First-principles data

Formula, System, Method, Minimum adsorbate–surface Ir–Al distance [Å], Minimum adsorbate–surface C–Al distance [Å], Maximum C–C bond distance in the adsorbate [Å], Largest Ir-C bond length inside the adsorbate [Å]
Ir(EtCp)(cod) adsorbed on Al/Ir-terminated IrAl(110) precovered with 4.5 Al per nm², "1.79 nm² cell, cod: 1,5-cyclooctadiene", rev-vdW-DF2, 2.45, 2.01, 1.54, 2.34